Q: What does r²SCAN+rVV10 give for GaAg5Br8 (space group I-4m2)?
A: The formation enthalpy is -0.5 eV atom⁻¹.

Task: estimate the r2SCAN meta-GGA result for LiAl2SbO6 (space group R3).
Answer: hole effective mass in the ab plane 4.1 mₑ and hole effective mass along c 4.2 mₑ

Q: What does r2SCAN meta-GGA give for Heusler InTiNi2?
A: The average QTAIM atomic volume of Ni is 14.6 Å³, the average QTAIM atomic volume of Ti is 10.2 Å³ and the average QTAIM atomic volume of In is 16.5 Å³.

Q: What does r²SCAN+rVV10 give for SnBi3Cs3S8 (space group R-3m)?
A: The number of electrons in occupied 5p states per Cs atom is 6.0, the occupied Cs 5p band centre relative to the VBM is -8.25 eV, the number of electrons in occupied 6s states per Bi atom is 2.0, the occupied Bi 6s band centre relative to the VBM is -9.54 eV, the number of electrons in occupied 6p states per Bi atom is 2.1 and the number of electrons in occupied 5s states per Sn atom is 1.2.

Task: estimate the r²SCAN+rVV10 result for Fr2TbAgBr6 (space group Fm-3m).
Answer: m*_DOS (electrons) 0.30 mₑ, NC (300 K) 4.1e+18 per cm³, energy offset of the second conduction band from the first 0.29 eV, hole effective mass 0.82 mₑ, density-of-states mass md* for holes 6.8 mₑ and 300 K effective density of valence-band states NV 4.5e+20 per cm³

Q: What does r²SCAN+rVV10 give for C12H20N2O6 (space group P-1)?
A: The conduction-band effective mass at 10° from [11−1] is 1.7 mₑ, the electron effective mass at 24° from the b axis is 2.1 mₑ and the conduction-band effective mass at 27° from [1−11] is 4.1 mₑ.

Task: estimate the r²SCAN+rVV10 result for C2H4AgN3S2 (space group P21/c).
Answer: hole eff. mass (2° from a) 0.55 mₑ, hole mass 2° off the ab-plane normal 9.6 mₑ and hole effective mass along the b axis 14 mₑ

Task: estimate the r2SCAN meta-GGA result for Ir5CoV2 (space group Pbam).
Answer: formation enthalpy -0.5 eV atom⁻¹

Q: What does r²SCAN+rVV10 give for IrTe8I5 (space group P-1)?
A: The average Bader charge of Ir is -0.37 e, the average Bader charge of Te is 0.25 e and the average Bader charge of I is -0.33 e.

Task: estimate the r2SCAN meta-GGA result for Zn3Pd2Ba2 (space group C2/m).
Answer: shear modulus μ 22.8 GPa, Young's modulus E 60.0 GPa, transverse contraction ratio 0.31, ρ 6.87 g/cm3, bulk modulus −V(∂P/∂V) 52.9 GPa and universal anisotropy index A^U 1.2

Task: estimate the r²SCAN+U result for Mn4La2Ra2O11 (space group Cmmm).
Answer: energy above the hull (EAH) 0.0 meV/atom, ρ 7.41 g/cm3 and E_form (SOC) -2.770 eV atom⁻¹

Task: estimate the r2SCAN meta-GGA result for Al9La3Ge2 (space group Immm).
Answer: unscreened plasma energy of the conduction electrons 4.35 eV, lowest of the three principal unscreened plasma energies 3.58 eV, ħω of the lowest plasmon 13.85 eV, localized surface plasmon resonance quality factor −ε1/ε2 at 633 nm 0.36, absorptance averaged over the solar spectrum in the opaque limit 31 % and visible light transmittance of a 10 nm film 16 %

Q: What does r2SCAN meta-GGA give for BiRhY (space group Pnma)?
A: The ratio of absorption cross-section to particle volume for a small sphere suspended in water at wavelengths of 400 to 700 nm is 13 μm²/μm³ and the ratio of absorption cross-section to particle volume for a small sphere suspended in water at wavelengths of 700 to 1350 nm is 7.8 μm²/μm³.

Task: estimate the r2SCAN meta-GGA result for Pd15HfMg4 (space group P4/mmm).
Answer: L* (CIELAB colour) 79, CIE 1976 a* coordinate 0.00, CIELAB b* -5 and C* value in CIELAB color space 5

Task: estimate the r2SCAN meta-GGA result for Cs2ZrGe2O7 (space group C2/c).
Answer: m*_DOS (electrons) 0.59 mₑ, NC (300 K) 1.1e+19 per cm³, energy offset of the second conduction band from the first 0.16 eV, hole effective mass 4.0 mₑ, density-of-states mass md* for holes 4.9 mₑ and 300 K effective density of valence-band states NV 2.7e+20 per cm³

Task: estimate the r2SCAN meta-GGA result for Zn3AuPtRhZr3 (space group P-6).
Answer: unscreened plasma energy of the conduction electrons 3.23 eV, lowest of the three principal unscreened plasma energies 2.48 eV, ħω of the lowest plasmon 13.56 eV, absorptance averaged over the solar spectrum in the opaque limit 42 %, visible light transmittance of a 10 nm film 17 % and hyperbolic window width 0.00 eV

Task: estimate the r2SCAN meta-GGA result for TiPuO5 (space group C2/m).
Answer: E(VB) − E(VB−1) in the spin channel of the valence-band maximum 0.24 eV

Q: What does r2SCAN meta-GGA give for Sr3In4Pb (space group Cmcm)?
A: The volume is 32 Å³ per atom.

Task: estimate the HSE06 hybrid DFT result for NSe2 (space group P1).
Answer: calculated Eg 1.7 eV

Task: estimate the r²SCAN+SOC result for CaSrNBr (space group R3m).
Answer: VB spin splitting 0.00 meV and energy separation of the spin-split conduction bands 0.00 meV

Q: What does r2SCAN meta-GGA give for Ag2ZrMg (space group Fm-3m)?
A: The volume is 19 Å³ per atom.

Q: What does r2SCAN meta-GGA give for SnCu2La2Ge (space group P-6m2)?
A: The real part of the relative permittivity at 633 nm is 1.7 and the imaginary part of the dielectric constant at a wavelength of 633 nm is 15.

Q: What does r2SCAN meta-GGA give for SrCuVO5H (space group P212121)?
A: The m*_DOS (electrons) is 7.1 mₑ, the NC (300 K) is 4.8e+20 per cm³, the gap to the next-higher conduction band in the same spin channel is 0.00 eV, the hole effective mass is 6.2 mₑ, the density-of-states mass md* for holes is 5.0 mₑ and the 300 K effective density of valence-band states NV is 2.8e+20 per cm³.

Task: estimate the r2SCAN meta-GGA result for Ti3Ru4Zn (space group R-3m).
Answer: volume 14 Å³ per atom

Q: What does r2SCAN meta-GGA give for AlEr2Si2 (space group Immm)?
A: The ratio of absorption cross-section to particle volume for a small sphere suspended in water at wavelengths of 400 to 700 nm is 12 μm²/μm³ and the ratio of absorption cross-section to particle volume for a small sphere suspended in water at wavelengths of 700 to 1350 nm is 4.8 μm²/μm³.

Q: What does r²SCAN+rVV10 give for BeRbCl3 (space group Cmc21)?
A: The m*_DOS (electrons) is 0.45 mₑ, the NC (300 K) is 7.5e+18 per cm³, the energy offset of the second conduction band from the first is 0.71 eV, the hole effective mass is 2.1 mₑ, the density-of-states mass md* for holes is 3.8 mₑ and the 300 K effective density of valence-band states NV is 1.9e+20 per cm³.

Task: estimate the HSE06 hybrid DFT result for silver tetraiodozincate (space group I-42m).
Answer: calculated Eg 3.2 eV

Q: What does r²SCAN+rVV10 give for Ag2TeSe (space group Cm)?
A: The DOS at EF is 0.20 per eV per atom.

Task: estimate the r2SCAN meta-GGA result for MgCoZn12 (space group C2/m).
Answer: real part of the relative permittivity at 633 nm -5.0 and imaginary part of the dielectric constant at a wavelength of 633 nm 41

Task: estimate the r²SCAN+U+rVV10 shifted to the HSE06 gap result for CsKFe2I8 (space group C2/m).
Answer: long-wavelength index of refraction 2.01, high-frequency relative permittivity 4.03, n at 589 nm 2.27, optical anisotropy Δn in the long-wavelength limit 0.039, birefringence at 589 nm 0.073 and energy at which direct absorption first reaches 1 per micrometre 2.31 eV

Task: estimate the r2SCAN meta-GGA result for Al8Rh2Ge (space group C2/m).
Answer: interband contribution to ε2 at 0.5 eV 44, interband contribution to ε2 at 0.75 eV 26, interband contribution to ε2 at 1 eV 28, interband contribution to ε2 at 1.25 eV 30, interband contribution to ε2 at 1.5 eV 31 and interband contribution to ε2 at 2 eV 36

Q: What does r²SCAN+rVV10 give for IrH2Br6 (space group C2/c)?
A: The hole effective mass mh* at 12° from [001] is 1.5 mₑ, the hole eff. mass (12° from bc-plane normal) is 5.7 mₑ and the hole effective mass along the b axis is 10 mₑ.